Simulation summary

HSE06 on r2SCAN geometries predicts that an H atom (of a hydroxyl; nearest O at 0.993 and 1.75 Å; its O has Ga at 1.88 Å (which has 4 O), In at 2.15 Å (5 O)) at an O vacancy holding two H (charge +2; as one H on metal and a hydroxyl; the missing O was bonded to 2 In and 2 Zn; nearest metals Zn at 1.9 Å, Zn at 2.0 Å, In at 2.3 Å, In at 2.7 Å and Ga at 3.5 Å) in amorphous InGaZnO4 with a low mass density of 5.24 g cm⁻³ (remark: such values missed their lab check, which had only other elements; a learned potential made the glass) has a quadrupole coupling C_Q of ²H of 0.211 MHz and a field-gradient asymmetry η of 0.13.